Simulation summary

ZrTiAs₂Se₂ (No. 44) | PBEsol | density of states within about 0.4 eV of the Fermi level 0.210 states/eV per atom
Mg6ZnGa (C2/m), neutral Mg-on-Zn antisite, 32-atom cell, from the pure elements | mBEEF (remark: doubtful: it includes the strain energy of another functional's geometry) | formation energy 0.13 eV
Na₂PtTe₂ (No. 36), (010) slab, 11.4 Å thick film | PBEsol | electron affinity 3.92 eV
Sc₂In₂S (No. 166), neutral In-on-Sc antisite, supercell size: 35 atoms, reference: pure elements | SevenNet-0 (machine-learned potential) | formation energy 1.38 eV
IrIn₂BiO₈ (No. 65), (010) slab, 10.4 Å thick film | r2SCAN (remark: not the ground state; doubtful: the gap is so narrow that the bands may be crossed or inverted) | computed band gap 0.11 eV
CuInSn (F-43m) | PET-OMAD-S (machine-learned potential) | formation energy -0.03 eV per atom
Zn₃Al (No. 123), Ag substituting for Zn (next to 4 Al and 8 Zn), substitution level 1/24 | HSE06 | density of states within about 0.4 eV of the Fermi level 0.262 states/eV per atom
Mn₃Fe₄ (No. 139), (101) slab, 8.2 Å thick film | r²SCAN+rVV10 (remark: doubtful: the cells may differ in a second way, such as a distortion that only some of them made, so their differences needn't come from the stated change) | largest spin moment on one atom 4.080 μB
Ga₃AlP₃Sb (No. 160), (112̄0) slab, 7.9 Å thick film | mBEEF | electron affinity 4.14 eV
MnSe₂O₅ (No. 15), (001) slab, 5.1 Å thick film | r²SCAN+rVV10 | largest spin moment on one atom 4.359 μB
Nb₂Mo₂AlC₃ (No. 194), P substituting for C (next to 3 Mo and 3 Nb), x_P = 16.7% | PBEsol | density of states within about 0.4 eV of the Fermi level 0.528 states/eV per atom
PdNiIn₂ (No. 225), (110) slab, 4.5 Å thick film | r2SCAN | work function 4.49 eV
RuCuAl₃ (No. 107), (110) slab, 6.6 Å thick film | r²SCAN+rVV10 (remark: doubtful) | density of states within about 0.2 eV of the Fermi level 0.365 states/eV per atom
Mg₂Sc₂MnS₆, (110) film, slab thickness of about 10 Å, indexed in the ordered cell, S atoms nearest the surface replaced with Se | HISS | net magnetic moment 0.45 μB per atom
Sr₄Zn₂AlSi₅ (No. 187), Hg substituting for Zn, substitution level 1/6 | r2SCAN (remark: doubtful: the cells may differ in a second way, such as a distortion that only some of them made, so their differences needn't come from the stated change) | density of states within about 0.4 eV of the Fermi level 0.349 states/eV per atom
Ga₅AlN₅As (No. 8), neutral As-on-Ga antisite (site 5 of 5), supercell size: 36 atoms, reference: pure elements | HSE06 (remark: doubtful: it includes the strain energy of another functional's geometry) | formation energy 2.84 eV